Calculated properties

hexagonal La2O3(0001) hydroxylated to 10.0 OH groups/nm², surface O atom (bonded to 2 H and 2 La; donating 2 H bonds to O; 0.3 Å above the adsorbate-free surface's top heavy atom) beside intact adsorbed hexafluoroacetylacetone (enol), adsorbed at an areal density of 0.83/nm² by r2SCAN ΔSCF on r2SCAN+rVV10 geometries (remark: its lab check passed, but had no case like this; one of several forms of this termination; the surface is metastable, as it has a lower form; the substrate's O line converged slowly; a bond of the surface opens) → initial-state part of the O 1s shift (relative to the substrate's own line) 2.53 eV